Simulation summary

rhombohedral Sr₂PI (R3̄m) | PET-OMat-S (machine-learned potential) | cell volume per atom: 35 Å³/atom